DFT results

[LDA] SmPd2Ga2 (I4/mmm), +2% biaxial strain in the (110) plane, other dimensions held: net magnetic moment μ = 1.20 μB/atom